Simulation summary

| crystal | system | functional | remark | d_min(Zn_molecule–O_surface) [Å] | z(Zn, precursor) − z(top heavy atom, undisturbed layer) [Å] | Q_Bader(adsorbate) [e] |
|---|---|---|---|---|---|---|
| a-SiO2 (4.1 OH/nm²) | diethylzinc adsorbed on a full inhibitor layer of (dimethylamino)trimethylsilane (bound by SiMe3(NMe2) + H* → SiC3H9* + C2H7N; 2.8 per nm²), less one molecule per cell,, lateral cell area: 1.45 nm² | r²SCAN+rVV10 | one patch of a glass that a learned potential made; the slab has a lower form | 2.57 | -0.1 | 0.00 |